Computed values

AgPd4Mn3 in Pmmm was studied in DFT (r2SCAN), where its resistivity–mean free path product along the worst axis equals 29.9 ×10⁻¹⁶ Ω m² and its current spin polarization equals 36 %.
Rh2NdP2 in P4/nmm was studied in DFT (r2SCAN), where its resistivity–mean free path product along the worst axis equals 27.8 ×10⁻¹⁶ Ω m².
Within DFT (r2SCAN), Ga9Sc2Ca in P4/mmm is found to have a resistivity–mean free path product along the worst axis of 11.4 ×10⁻¹⁶ Ω m².
Within DFT (r2SCAN), Ga3RhV12 in Pmmm is found to have a resistivity–mean free path product along the worst axis of 20.4 ×10⁻¹⁶ Ω m².